Computed values

Calculations on the BeNa2Se4Si (223) surface (C2/c, monoclinic) with DFT (r2SCAN) yield a surface energy σ of 0.23 J m⁻².

With r²SCAN+rVV10, we obtain for the NbRbSSe (10-10) surface (P6_3mc, hexagonal) a surface energy σ of 0.94 J m⁻².

Calculations on the Mg4NiO48P16V3 (100) surface (P-1, triclinic) with r²SCAN+U (remark: may be polar) yield a surface energy σ of 0.88 J m⁻².

With DFT (r2SCAN), we obtain for the C13Ta15 (133) surface (C2/m, monoclinic) a surface energy σ of 1.88 J m⁻².

With DFT (r2SCAN), we obtain for the AlN3Nd2 (023) surface (C2/c, monoclinic) a surface energy σ of 1.39 J m⁻².

With DFT (r2SCAN), we obtain for the Au2Ca5Pb4 (120) surface (Pbam, orthorhombic) a surface energy σ of 0.71 J m⁻².

Calculations on the As6O2Sr11 (112) surface (P-4m2, tetragonal) with DFT (r2SCAN) (remark: may be polar) yield a surface energy σ of 0.68 J m⁻².

With r²SCAN+rVV10, we obtain for the Hg3S2Se4Zn3 (001) surface (P-4m2, tetragonal) a surface energy σ of 0.23 J m⁻².

With r²SCAN+D4, we obtain for the AlTe3 (10-13) surface (P-3m1, trigonal) (remark: perhaps lowered by a distortion) a surface energy σ of 0.18 J m⁻².

With DFT (PBEsol), we obtain for the C14 Co3SiW2 (10-12) surface (treated as non-magnetic) a surface energy σ of 3.40 J m⁻².

With DFT (r2SCAN), we obtain for the Be4Si2Ti3W3 (001) surface (Amm2, orthorhombic) a surface energy σ of 3.19 J m⁻².

Calculations on the AgHf6Hg (211) surface (Pm-3, cubic) with r²SCAN+rVV10 yield a surface energy σ of 2.14 J m⁻².

With r²SCAN+U+rVV10, we obtain for the (001) face of Cu2V2O7 (copper divanadate) (C2, monoclinic) a surface energy σ of 0.32 J m⁻².

With DFT (r2SCAN), we obtain for the (100) surface of Fe13Co3 (P4/mmm) a surface energy σ of 2.65 J m⁻².

Calculations on the (001) surface of Y3Pd2 (P4/mbm) with DFT (r2SCAN) yield a surface energy σ of 1.16 J m⁻².

With DFT (r2SCAN), we obtain for the B4N4NbO6Sn2V (2-1-13) surface (P312, trigonal) a surface energy σ of 1.25 J m⁻².